Simulation summary

Within ωB97M-V/SMD//B3LYP-D4 with no outer waters, MoO₃(H₃SiO₄)⁻ (aq) (tetrahedral, singlet, ligand bound by 1 O, protonated at O ×3; ligand, in any protonation state: silicate) is found to have a highest occupied molecular orbital (HOMO) energy of -10.420 eV, an energy of the lowest unoccupied molecular orbital (which may be diffuse) of 0.610 eV, a continuum-model energy of solvation of -309.1 kJ/mol and a dipole moment μ about the centre of mass of 10.40 D.

Within r2SCAN with a full core hole, an O atom (neighbours Ga at 1.87 Å (which has 4 O), Ga at 1.98 Å (5 O), Zn at 2.05 Å (5 O)) in amorphous In-Ga-Zn oxide (In:Ga:Zn = 2:1:2) (defect-free, quenched sample 2, 1 eV broadening, energy scale calibrated to ZnO's measured peak) (remark: not checked against measurements; a learned potential made the glass) is found to have an O K-edge absorption cross section at the 1st of 3 peaks of 1.51 Mb, an O K-edge absorption cross section at the 2nd of 3 peaks of 0.67 Mb and a maximum cross-section of the 3rd of 3 peaks in the O K-edge absorption spectrum of 0.51 Mb.